Within PBEsol on HSE06 geometries, a Ge dangling bond (backed by two Ge and one O) with P in place of the Ge (charge 0; 0.3 Å into the Ge from the interface; nearest its centre are P at 0.0 Å, O at 1.7 Å and Ge at 2.4 Å) in a stack of HfO2 on Ge(001) (remark: atoms' shifts narrowly missed their lab check; one small model of the interface; includes a wider rearrangement of the stack) is found to have a mean initial-state Ge 2p core-electron binding energy shift (ΔCEBE) induced by the defect on 2 atoms lying 4.2 Å from its centre of -0.02 eV and a defect-induced O 1s BE shift in the initial-state approximation (one atom, 4.2 Å from the defect center) of 0.03 eV.
Within PBEsol on HSE06 geometries, a Si vacancy (charge 0; spin moment 2 μB; 7.3 Å into the Si0.75Ge0.25 from the Si0.75Ge0.25/SiO2 interface at the channel's upper face; nearest its centre are Ge at 2.0 Å, Si at 2.1 Å and Ge at 2.3 Å) in a stack of HfO2/SiO2 gate stack on Si0.75Ge0.25(001) biaxially strained to Si (remark: atoms' shifts narrowly missed their lab check; one small model of the interface; the alloy is an ordered stand-in) is found to have a defect-induced Ge 2p BE shift in the initial-state approximation (one atom, 2.0 Å from the defect center) of 0.17 eV, a defect-induced Si 2p BE shift in the initial-state approximation (one atom, 2.1 Å from the defect center) of 0.44 eV, a defect-induced Ge 2p BE shift in the initial-state approximation (one atom, 2.3 Å from the defect center) of -0.13 eV, a defect-induced Si 2p BE shift in the initial-state approximation (one atom, 2.4 Å from the defect center) of -0.01 eV, a defect-induced Ge 2p BE shift in the initial-state approximation (one atom, 3.6 Å from the defect center) of 0.14 eV and a defect-induced Ge 2p BE shift in the initial-state approximation (one atom, 3.7 Å from the defect center) of 0.11 eV.